DFT results

formula  functional  remark  adatom jump rate per path on the terrace at 25 °C [s⁻¹]  adatom jump rate per path on the terrace at 100 °C [s⁻¹]  adatom jump rate per path on the terrace at 250 °C [s⁻¹]  adatom jump rate per path on the terrace at 400 °C [s⁻¹]
a single Cu adatom at an A step (with a square microfacet), with Zn in every second site of its edge, of Cu(111)  transition-state theory on r2SCAN+rVV10  this method missed its lab check on barriers; the added element's arrangement is assumed; only a scale, as the barrier is under 3 kT  1.7e+11  2.8e+11  4.9e+11  6.7e+11